Computed values

Q: What does PBEsol ΔSCF on r2SCAN+rVV10 geometries give for a surface Al atom (bonded to 3 O, and to F of the adsorbate; 0.7 Å above the adsorbate-free surface's top heavy atom; one of 2 alike) beside reacted MoF6 (split into F4Mo (on Al and O) and 2 × F (on Al)) on pristine (0001) facet of α-phase Al₂O₃ (adsorbed at an areal density of 0.73/nm²) (remark: its lab check passed, but had no case like this; other products may be lower)?
A: The XPS chemical shift of Al 2p3/2 from the substrate component is 0.25 eV.

Task: estimate the optB86b-vdW on r2SCAN geometries result for Cu diffusing by the vacancy mechanism in cubic titanium mononitride (Fm3̄m) (substitutional on the N site, paired with V_N) (remark: the same calculation in r2SCAN missed its lab check).
Answer: extrinsic diffusion activation energy (fixed vacancy concentration) 2.84 eV

Task: estimate the optB88-vdW//rev-vdW-DF2 result for (CH₃)₃CNH₂ on the (111) surface of nickel (remark: the same calculation in rev-vdW-DF2 missed its lab check on binding energies).
Answer: Gibbs adsorption energy within the harmonic approximation at 200 °C and 10 Pa -0.01 eV, Gibbs adsorption energy within the harmonic approximation at 300 °C and 10 Pa 0.26 eV and Gibbs adsorption energy within the harmonic approximation at 400 °C and 10 Pa 0.52 eV

Q: What does ωB97M-V//ωB97X-D3(BJ) give for the gas-phase dissociation AlMe2(hfac)⁻ → AlMe2 + hfac⁻ (hfac: hexafluoroacetylacetonato) (remark: not checked against measurements)?
A: The energy of dissociation at 0 K is 4.36 eV.

Q: What does transition-state theory on r2SCAN+rVV10 give for the reaction [C5H9O2]* + HfCp(NMe2)3 → NMe2* + [C5H9O2]Hf(C5H5)(NMe2)2* (HfCp(NMe2)3 = (cyclopentadienyl)tris(dimethylamido)hafnium) at a full inhibitor layer of pivalic acid (bound by tBuCOOH → C5H9O2* + ½ H2; 3.4 per nm²), less one molecule per cell, on bare Cu(111) surface (surface cell area 1.48 nm², p = 10 Pa) (remark: not checked against measurements; a lower path may exist; with estimated vibrations)?
A: The log10(ν / s⁻¹) of the reaction out of the adsorbed state at 250 °C is 12.7 and the log10 of the first-order rate constant for reaction of the adsorbed species, in s⁻¹, at 250 °C is -2.1.

Q: What does r2SCAN + a Boltzmann size-effect model give for anti-NiAs-type rhodium monoboride (J ⟂ [0001] within the (112̄0) surface plane, single crystal, Fuchs-Sondheimer-type diffuse surfaces with p = 0) (remark: not checked against measurements; its bulk resistivity comes from a calculation that missed its lab check)?
A: The resistivity of a 5 nm wide square wire at 295 K is 51.6 μΩ cm, the resistivity of a 10 nm wide square wire at 295 K is 30.3 μΩ cm and the resistivity of a 20 nm wide square wire at 295 K is 19.4 μΩ cm.

Task: estimate the RPBE result for interstitial N at the metastable form of the coincidence interface of C54 TiSi2(001) with N-terminated TiN(111) (one solute atom per 1.38 nm², matched at 7:19 surface cells, rotated by 4.2°, TiN strained by -3.1% and -3.6%, with a the shortest axis and c the longest) (remark: the same calculation in r2SCAN missed its lab check; an idealized interface, with no sites tried inside the TiN; the clean interface may be only metastable; the fracture surfaces are metastable; the host has moments that may be an artifact; the conductor would break within itself first).
Answer: Δ(2γ_int) per solute atom in the Rice-Wang model, solute on the TiN fracture surface (negative = embrittling) 0.47 eV

Task: estimate the r2SCAN+rVV10 result for CF₃COOH on the (100)-(2×1) face of diamond with one H per dimer atom (associative (non-dissociative) adsorption at 0.99 nm⁻²).
Answer: surface deformation energy 0.00 eV, E(adsorbate in adsorbed geometry) − E(relaxed free adsorbate) 0.01 eV, adsorbate-surface interaction energy relative to the deformed fragments -0.37 eV and Ec^nl contribution to E_ads -0.26 eV

Q: What does rev-vdW-DF2//r2SCAN+rVV10 give for the reconstructed hydroxylated (0001) surface of hexagonal La₂O₃ with 0.8 of its OH groups per nm² replaced by fluorine (1.20 nm^2 surface supercell)?
A: The change in vacuum level on surface modification, aligned to the potential in the slab interior is 0.04 eV.

Task: estimate the scalar-relativistic ωB97M-V result for an isolated neutral O–Au atom pair (lowest state found, E(AB) − E(A) − E(B)) (remark: not checked against measurements).
Answer: E_int at R = 0.2 Å 9866.7 eV, E_int at R = 0.25 Å 6105.5 eV, E_int at R = 0.3 Å 3950.7 eV, E_int at R = 0.35 Å 2644.4 eV, E_int at R = 0.4 Å 1839.3 eV and E_int at R = 0.45 Å 1319.2 eV

Task: estimate the r2SCAN+rVV10 result for a single Ru adatom on fcc Co(100) (remark: this method missed its lab check on metal adatoms).
Answer: ΔE_ads from the free atom (negative = exothermic) -4.990 eV

Task: estimate the r2SCAN with HSE06 band edges result for interstitial K (Kᵢ) in alpha-silicon nitride (P31c) (under the most favourable growth conditions for the dopant, Δμ_K = -0.13 eV relative to the elemental phase) (remark: a lower state may be missing; not checked against measurements).
Answer: formation energy (charge +1, Fermi level at VBM) -2.20 eV and formation energy with the Fermi level at midgap 0.87 eV